Simulation summary

Q: What does HSE12s give for the (100) Sn2AgAu3 surface [Cmcm] (slab thickness = 12.0 Å)?
A: The average DOS within approximately ±0.2 eV of the Fermi level is 0.250 states/eV per atom.